Simulation summary

[r2SCAN+SOC] AgAl3 (No. 129), (101) face, 11.3 Å thin film: work function = 4.3 eV
[vdW-DF3-opt2] NbCu2 (No. 139), (100) face, 5.4 Å thin film: work function = 4.6 eV
[PBEsol] Ti2NbPd8 (No. 12), (001) face, 12.0 Å thin film: work function = 4.1 eV
[r2SCAN] SrCa5Mg4 (No. 123), (110) face, 11.1 Å thin film: work function = 3.0 eV
[PBEsol] YRh4Ga2Al (No. 166), (10-10) face, 6.2 Å thin film: work function = 4.0 eV
[r2SCAN] SrAg2In5 (No. 71), (010) face, 12.2 Å thin film: work function = 4.1 eV
[SCAN+rVV10] PdNi2P (Cmcm), (001) surface, 13.0 Å film: work function = 4.2 eV
[PBEsol] Ba5ZnIn2, (010) film, about 7 Å thick (on the ordered crystal's own axes), with Ca for the outermost Ba: work function = 2.8 eV
[PBEsol] EuOBr (No. 129), (101) face, 10.6 Å thin film: work function = 4.3 eV
[LDA] SrNi2Sb2 (No. 129), (100) face, 8.9 Å thin film: work function = 3.8 eV
[HSE06] RuNi5 (No. 59), (010) face, 11.2 Å thin film: work function = 4.4 eV
[PBEsol] MgInAl (P4/nmm), (100) surface, 7.7 Å film: work function = 3.8 eV
[BEEF-vdW] HfNb2MoC4 (No. 12), (010) face, 6.3 Å thin film: work function = 4.1 eV
[r2SCAN] TiBi (No. 129), 2D sheet, 3 layers thick: work function = 4.4 eV
[PBEsol] Ag5Al, (10-10) film, about 9 Å thick ({11-20} on the underlying hexagonal axes), with Cu for the outermost Ag: work function = 4.6 eV
[HSE06] Mg3La2Pd2 (No. 12), (100) face, 14.4 Å thin film: work function = 2.9 eV
[r2SCAN] CoAu3Al6 (No. 156), (11-20) face, 4.2 Å thin film: work function = 4.6 eV
[HSE12] Zr5TiZn6 (Cmmm), (010) surface, 20.7 Å film: work function = 4.0 eV
[HSE06] Ti3Sn (No. 139), (100) face, 8.0 Å thin film: work function = 4.1 eV
[PBEsol] MoPt2, thin film exposing the (001) face, ~12 Å thick, outermost Pt replaced by Au: work function = 5.3 eV
[HSE06] PdZn5 (Cmmm), (010) surface, 5.8 Å film: work function = 4.3 eV
[PBEsol] Sn3AsTe2 (No. 139), (110) face, 6.1 Å thin film: work function = 4.4 eV
[LDA] Y3PdAl3Si2 (P-62m), (10-10) surface, 5.9 Å film: work function = 3.0 eV
[LDA+SOC] orthorhombic Np, (001) face, 8.3 Å thin film: work function = 3.2 eV